HSE12 predicts that UTcC2 in Pnma, #62 ([001]–[100] shear strain: +4.5%) has a computed energy gap of 0.00 eV.
M06-SX predicts that LiScTe2 in Pnnm, #58 (remark: doubtful: it includes the strain energy of another functional's geometry) has a relative energy vs. P-3m1 ordering of 50.03 meV/atom.
DFT (r2SCAN) gives Na3InCl6 in R3 an atomic volume of 24.9 Å³/atom.
r2SCANh gives RaBi2O6 in P-31m a computed energy gap of 2.57 eV.
DFT-PBEsol predicts that CrFeB4 in P6/mmm, #191 has a magnetic moment of 0.31 μ_B/atom.
DFT-PBEsol gives CoRh3Sb4S4 in R3, #146 (in the unit cell of CoRh3As4S4) a computed energy gap of 0.73 eV.
r2SCAN+SOC gives Hf5Cd4Al in P4/mmm, #123 ((001)-plane biaxial strain: +0.5%) a N(E) within ~0.2 eV of EF of 0.841 states/eV per atom.
MS-PBEl predicts that Ca2ScSbO6 in Fm-3m, #225 has an E_f of -2.58 eV/atom.
v2-sregTM gives Mo2NiCo in P4/mmm, #123 (in the unit cell of Mo2RhCo) a N(E) within ~0.2 eV of EF of 0.774 states/eV per atom, a near-EF spin polarization of 27.82 % and a largest local magnetic moment (spin contribution) of 1.025 Bohr magnetons.
DFT-PBEsol gives Ba2ZrGeO6 in I4/mmm, #139 an atomic volume of 13.1 Å³/atom.
hybrid DFT (HSE06) gives MgSnZn2O4 in Pmm2, #25 a computed energy gap of 2.06 eV.
OFR2 predicts that SrPb2Se3 in Immm has a directionally averaged hole effective mass (harmonic mean) of 0.257 m0.
DFT-PBEsol predicts that Na2SrSe2 in P-3m1 (+2% biaxial strain in the (11-20) plane, other dimensions held) has an effective mass of electrons of 0.21 m0.
RPA@r2SCAN predicts that HfCd in P4/nmm (remark: doubtful: it includes the strain energy of another functional's geometry) has an E_f of -0.08 eV/atom.
DFT-PBEsol predicts that RbScS2 in P6_3/mmc, #194 (in the unit cell of CsScS2) has a directionally averaged hole effective mass (harmonic mean) of 0.558 m0.
BEEF-vdW predicts that ScTiRuIn in P4mm, #99 has a minimum optical phonon frequency ω_min at the Γ point (imaginary modes negative) of 101.7 1/cm.
DFT (r2SCAN) gives FeZn2Al6 in P-62m, #189 ((0001)-plane biaxial strain: -0.5%) a N(E) within ~0.2 eV of EF of 0.369 states/eV per atom, an energy relative to the unstrained structure of 0.571 meV/atom and an avg. in-plane stress (+ = tension) of -1.199 GPa.
DFT-PBEsol predicts that Ta2Rh2In in I4/mmm, #139 has an E_f of -0.41 eV/atom.
hybrid DFT (HSE06) gives Fe2As2O7 in P2_1/c, #14 a magnetic moment of 0.73 μ_B/atom.
DFT-PBEsol gives CoNiAl3 in Imm2, #44 ((100)-plane biaxial strain: -0.5%) a N(E) within ~0.2 eV of EF of 0.596 states/eV per atom, an energy relative to the unstrained structure of 0.573 meV/atom and an avg. in-plane stress (+ = tension) of -1.336 GPa.
DFT (LDA) gives BrI in P63/mmc (remark: doubtful: it includes the strain energy of another functional's geometry) an E_f of -0.10 eV/atom. In experiments on BrI (Cmc21), the formation enthalpy is -10.5 kJ/mol (298 K).
DFT-PBEsol predicts that IrCoCu2Al6 in P3m1 has a N(E) within ~0.2 eV of EF of 0.245 states/eV per atom.
DFT (r2SCAN) gives Mn2NiMoO6 in R3, #146 (at 4 gigapascals) (remark: doubtful: the average over energy may be far from the value at the Fermi level itself, and can even change the other way) a near-EF spin polarization of -94.77 %.
hybrid DFT (HSE06) predicts that Nb2Ni in Fmmm, #69 (atomic ordering with Fmmm symmetry) has a computed energy gap of 0.00 eV.